Simulation summary

Compound  Space group  Case  Theory  Remark  Result
PbCN2  R-3m  -  r²SCAN+rVV10  -  shear modulus G 16 GPa; E 44 GPa
tetragonal LiRh₂Si₂  P4/mbm  -  r2SCAN  -  net magnetic moment μ 0.00 Bohr magnetons per atom
orthorhombic ErNiAl₂  Cmcm  -  r2SCAN  4f moments left out  net magnetic moment μ 0.00 Bohr magnetons per atom
monoclinic BiSc₆Te₃  P2₁/m  -  r2SCAN  -  mean atomic volume 25.6 Å³/atom
trigonal PbCu₂SiS₄  P3₂21  -  r2SCAN  -  net magnetic moment μ 0.00 Bohr magnetons per atom
tetragonal Ti₈FeRh₃  P4/mmm  -  r2SCAN  -  crystal density 6.91 g/cm³; formation energy with respect to competing phases 21 meV atom⁻¹; cohesion energy 5.39 eV per atom; DOS(EF) 0.55 per eV per atom
SrCrF4  I4/mcm  -  r²SCAN+U  the magnetic order is undecided  maximum atomic magnetic moment μ_max 3.07 μ_B; spontaneous magnetization 0.53 T; energy gain of the FM state over the most stable alternative spin configuration 0.0 meV per magnetic atom
tetragonal Ag₂SiP₂  I4̄2d  -  HSE06  -  Nv*K* for holes (HSE06) 1.0; smallest principal hole effective mass (HSE06) 0.17 m_e; HSE06-calculated hole mass mh along the highest-mass direction 0.39 m_e; smallest HSE06-calculated vertical energy distance from the hole band to the next band near the VB edge 0.94 eV; assured HSE06 complexity factor for holes 1.0; assured m*_DOS,h (HSE06) 0.28 m_e
monoclinic Ca₄AsI₅  C2/m  -  the study of doping limits (r²SCAN, against HSE06's band edges)  -  n-type Fermi-level pinning position below the conduction band edge -0.59 eV; lowest Fermi level attainable by p-type doping, referenced to the VBM 0.42 eV
Y4RhAg  F-43m  -  r2SCAN  -  K0 62 GPa
monoclinic Sr₇SnNb₁₆O₃₂  Cm  -  r²SCANh  -  mean atomic volume 13.3 Å³/atom
hexagonal Hf₂RuAl₃  P6₃/mmc  -  r2SCAN  the magnetic order is undecided  net magnetic moment μ 0.07 Bohr magnetons per atom
monoclinic Hf₄C₃O  Pm  nonmagnetic calculation  r2SCAN  -  mean atomic volume 12.3 Å³/atom
monoclinic Zn₂Si₂As₃P (1 1 1̄)  C2  -  band alignment (HSE06, as a correction to r²SCAN+rVV10)  about 0.3 eV less on a face of like energy  OER driving force of photogenerated holes at pH 7 from HSE06 0.24 eV; limiting overpotential available for splitting neutral water on the most stable crystal face at the HSE06 level 0.24 eV
tetragonal Zr₂FeGa₈ (1 1 3)  P4/mmm  -  r2SCAN  -  surface energy σ 0.89 J m-2
monoclinic YSc₃O₆  P2₁/m  -  SCAN  -  mean atomic volume 11.4 Å³/atom
tetragonal In₃GaSb₄  I4̄2m  antimony self-interstitial  a hydrogen-like model (on r²SCAN+rVV10's band mass)  a hydrogen-like estimate  donor ionization energy ΔED from the conduction band edge 0.00 eV; deepest defect energy level (above the VBM or below the CBM, whichever is closer) 0.00 eV
Mg15ZrSi16O48  Cmm2  -  PBE0  -  net magnetic moment μ 0.00 Bohr magnetons per atom
hexagonal Dy₂O₃  -  lithium-for-dysprosium substitution  the study of a defect in DD-RSH-CAM (with r²SCAN's lattice and size correction)  4f levels left out  donor ionisation energy EC − ED calculated with DD-RSH-CAM 4.89 eV; DD-RSH-CAM acceptor transition level of the defect relative to the valence band maximum 2.28 eV; deepest defect level from the nearest band edge (DD-RSH-CAM) 2.28 eV
hexagonal ScTiB₄  P6/mmm  -  r2SCAN  -  net magnetic moment μ 0.00 Bohr magnetons per atom
wurtz-stannite Ag₂CdGeS₄ (1 1 0)  -  -  r2SCAN  -  surface energy σ 0.28 J m-2
CdGeP₂ chalcopyrite (2 1 1)  -  -  r2SCAN  -  surface energy σ 0.81 J m-2
tetragonal SrLa₄Pt₄ (3 1 0)  I4/m  -  r2SCAN  -  E_vac − EF 2.90 eV
monoclinic BaZr(AsO₄)₂  C2/m  -  r2SCAN  -  separation between the STH level and the top of the valence band 2.87 eV; EST (hole) 1.265 eV